hexagonal MoSeTe (P6₃mc, hexagonal), sheet, 1 layer
functional: PBE+D3(BJ)
cleavage energy: 0.61 J/m2

monoclinic InSb₃Te₆ (Cm, monoclinic), sheet, 1 layer
functional: DFT-LDA
cleavage energy: 0.40 J/m2